DFT results

compound, system, method, remark, Eb of the pristine domain wall (same wall area) [eV]
interstitial O at the 180° domain wall on (010) in polar orthorhombic (Pca21) Hf0.5Zr0.5O2, "X2^- mode changes sign across the DW, polar layers unshifted (locally Pbca), [001] layered cation ordering, q = -2, site (0.5, 0, 1) in the nonpolar reference cell, 1 defect/53 Å² of DW, DW motion by O shifts across the cation plane", PBEsol on r2SCAN+rVV10 geometries, not checked against measurements, 0.729